DFT results

Compound; Case; Method; Remark; Fermi level, counted upwards from the conduction band minimum, at which the ion takes two electrons and parts into a neutral O vacancy and a distant ion (charge +1) [eV]
Cl_O defect in a-In-Ga-Zn-O with a cation ratio of In:Ga:Zn = 4:2:3; at an O site originally bonded to In at 2.05 Å, In at 2.10 Å, In at 2.11 Å; hybrid DFT (HSE06); "a learned potential made the glass; not checked against measurements; one site in one model; includes a lasting rearrangement of the glass"; 0.62
F_O defect in a-In-Ga-Zn-O with a cation ratio of In:Ga:Zn = 1:4:1; at an O site originally bonded to Ga at 1.81 Å, Ga at 1.93 Å, Ga at 1.94 Å; DD-PBE0; "a learned potential made the glass; not checked against measurements; one site in one model"; -0.25
Cl on O's site in amorphous Ga-Zn oxide (Ga:Zn = 1:2); at an O site originally bonded to Ga at 1.92 Å, Zn at 1.96 Å, Zn at 1.99 Å, Zn at 2.09 Å; HISS; "a learned potential made the glass; not checked against measurements; one site in one model; includes a lasting rearrangement of the glass"; -0.14
O-site F in amorphous In-Zn mixed oxide ([In]:[Zn] = 1:3); at an O site originally bonded to Zn at 1.97 Å, Zn at 1.99 Å, Zn at 2.06 Å, In at 2.22 Å; HISS; "a learned potential made the glass; not checked against measurements; one site in one model"; 0.76
O-site Cl in amorphous In-Zn mixed oxide ([In]:[Zn] = 2:1); at an O site originally bonded to Zn at 1.87 Å, In at 2.04 Å, Zn at 2.05 Å; hybrid DFT (HSE06); "a learned potential made the glass; not checked against measurements; one site in one model; includes a lasting rearrangement of the glass"; 1.10
F_O defect in a-In-Ga-Zn-O with a cation ratio of In:Ga:Zn = 3:1:2; at an O site originally bonded to In at 2.03 Å, In at 2.05 Å, In at 2.08 Å; DD-PBE0; "a learned potential made the glass; not checked against measurements; one site in one model"; -0.05
O-site F in amorphous Ga-Zn mixed oxide ([Ga]:[Zn] = 2:1); at an O site originally bonded to Ga at 1.87 Å, Ga at 1.90 Å, Ga at 1.94 Å; DD-PBE0; "a learned potential made the glass; not checked against measurements; one site in one model"; -0.51
F_O defect in a-In-Ga-Zn-O with a cation ratio of In:Ga:Zn = 3:2:1; at an O site originally bonded to Ga at 1.91 Å, In at 2.17 Å, In at 2.21 Å, Zn at 2.24 Å; hybrid DFT (HSE06); "a learned potential made the glass; not checked against measurements; one site in one model; includes a lasting rearrangement of the glass"; 0.83
Cl_O defect in amorphous Ga₂O₃; at an O site originally bonded to Ga at 1.86 Å, Ga at 1.94 Å, Ga at 2.05 Å, Ga at 2.08 Å; HSE06 (relaxed in HSE06); "a learned potential made the glass; not checked against measurements; one site in one model; includes a lasting rearrangement of the glass; a lower form of another sort isn't counted"; -0.47
Cl on O's site in amorphous In-Zn oxide (In:Zn = 1:5); at an O site originally bonded to Zn at 1.98 Å, Zn at 2.01 Å, In at 2.16 Å, In at 2.23 Å; hybrid DFT (HSE06); "a learned potential made the glass; not checked against measurements; one site in one model; may include the glass's own relaxation"; 0.90
O-site Cl in amorphous Ga-Zn mixed oxide ([Ga]:[Zn] = 5:1); at an O site originally bonded to Ga at 1.79 Å, Ga at 1.88 Å, Ga at 1.91 Å; DFT (r2SCAN); "a learned potential made the glass; not checked against measurements; one site in one model"; -0.59
O-site F in amorphous In-Ga mixed oxide ([In]:[Ga] = 1:1); at an O site originally bonded to Ga at 1.88 Å, Ga at 1.93 Å, In at 2.17 Å; hybrid DFT (HSE06); "a learned potential made the glass; not checked against measurements; one site in one model; includes a lasting rearrangement of the glass"; 0.87